First-principles data

V_O–2H complex near the a-Al2O3/β-Ga2O3(-201) interface, depth in a-Al2O3 = 3.1 Å, relative to interface 1 / HSE (remark: one site in one model; one charge is only metastable; the passivant doesn't stay bonded at the defect; its depth differs with its charge; this method missed its lab check) / ε(+4/+3) − E_VBM(β-Ga2O3): 5.00 eV